crystal  space group  theory  result
tetragonal La4YAs5  I4/m, No. 87  r2SCAN+rVV10  reflectance (450 nm) 34 %; reflectance (550 nm) 32 %; reflectance (633 nm) 34 %; reflectance (650 nm) 35 %
trigonal LiTl3Mn2Cl8  P-3m1, No. 164  r2SCAN+U+rVV10  mean electron effective mass 1.20 electron masses